Simulation summary

| Crystal | Symmetry | System | Method | Remark | Result |
|---|---|---|---|---|---|
| Tl4TiO4 | Pnma | - | r²SCAN+rVV10 | - | net magnetic moment μ 0.00 Bohr magnetons per atom |
| Ni2Cr2Ge2O9 | P-3c1 | temperature: 300 | r²SCAN+U | - | r2SCAN+U BTE 4ph share of heat-carrying phonon scattering at T = 300 K 2.5 %; mean free path at which the normalized cumulative κ$_{ph}$ reaches 0.5 at 300 K in r²SCAN+U BTE calculations 117.6 nm |
| orthorhombic K$_{2}$LiTaSe$_{2}$S$_{2}$ | Fmm2, No. 42 | - | r²SCAN+rVV10 | - | hydrostatic piezoelectric charge coefficient 2.7 pC/N; minimum principal converse piezoelectric coefficient d with the field along the polar axis -12.2 pC/N; maximum shear piezoelectric coefficient 37.5 pC/N; maximum thickness-shear mode (TSM) coupling k² 14.5 % |
| trigonal Zr$_{2}$NH$_{2}$ | P$\bar{3}$m1, No. 164 | - | r2SCAN meta-GGA | - | phonon-limited resistivity at 300 K along the most conductive direction (r2SCAN) 14.31 uOhm cm; ρ$_{max}$/ρ$_{min}$ over crystal directions in r2SCAN 1.41; electrical resistivity due to phonon scattering at 77 K, calculated with Ziman's formula and the r2SCAN functional 1.71 uOhm cm; phonon-limited (1/ρ)(dρ/dT) at T = 300 K 0.431 % per K; r2SCAN Drude scattering time τ at 300 K 6.9 fs; r2SCAN plasma frequency 6.33 eV |
| monoclinic In$_{4}$SeS$_{3}$ | Cc, No. 9 | - | a fit to the RPA's screening (on r²SCAN's bands) | - | screening parameter μ 1.21 Å⁻¹ |
| CrB4 | Immm | - | r2SCAN meta-GGA | - | net magnetic moment μ 0.00 Bohr magnetons per atom |
| orthorhombic GeSe | Cmc2$_{1}$, No. 36 | (130) facet | r²SCAN+rVV10 | perhaps lowered by a distortion | γ$_{surf}$ 0.29 J/m^2 |
| monoclinic AsTeSe$_{4}$ | C2/m, No. 12 | (11$\bar{1}$) facet | r²SCAN+D4 | - | γ$_{surf}$ 0.23 J/m^2 |